compound & space group & case & functional & remark & result \\
\hline
amorphous In-Ga oxide (In:Ga = 1:1) & - & O atom (bonded to 2 In and 1 Ga; 3.54 Å from the defect) at interstitial H (charge +1; as a hydroxyl; nearest metals Ga at 2.4 Å, Ga at 2.5 Å, Ga at 2.5 Å, Ga at 2.6 Å and In at 3.2 Å) & LAK on r²SCAN geometries & such values missed their lab check; a learned potential made the glass & C_Q(¹⁷O) 6.62 MHz \\
tetragonal (P42/nmc) HfO2 with N on 3.12% of the anion sites and compensating vacancies on 1.56% of the O sites & - & clamped to the polar phase's (001) plane at -2% biaxial strain, in its own lowest orientation, Hf32O61N2 cell & HSE06 on r²SCAN+rVV10 geometries & the same calculation in r2SCAN+rVV10 missed its lab check; the tetragonal cell is distorted, and is tetragonal only on average & ΔE relative to the polar Pca2_1 film 38.9 meV per formula unit \\
amorphous SiO2 with 4.1 OH per nm² & - & band of the umbrella of CH3 bonded to Si (mixed with the twist of CH2 bonded to C and N; 3 modes per cell) at the reacting site after the step O-H* + SiMe3(NC4H8) → O-SiMe2(NC4H8)* + CH4, 1.5 nm² cell & r²SCAN+rVV10 & such values missed their lab check in r2SCAN+rVV10; one small patch, and a learned potential made the glass; the product may have lower forms & intensity-weighted band center in the harmonic approximation 1277 cm^-1; harmonic frequency with H replaced by D 1015 cm^-1 \\
wurtzite AlN & #186 & Sc_{Al}–Li_{Al}, in the q = -2 charge state & r²SCAN & - & Bader charge of one N atom 1.3 Å from the defect center -2.15 e; Bader charge of one N atom 2.0 Å from the defect center -2.35 e; avg. Bader charge (2 N sites, 2.7 Å from defect center) -2.27 e; avg. Bader charge (3 Al sites, 2.7 Å from defect center) 2.40 e; Bader charge of one N atom 3.0 Å from the defect center -2.35 e; Bader charge of one N atom 3.1 Å from the defect center -2.35 e \\